PBEsol with spin–orbit coupling gives D019 WIr$_{3}$ an a-axis resistivity at room temperature of 22 uOhm cm and a resistivity ρ$_{c}$ at room temperature of 18 uOhm cm.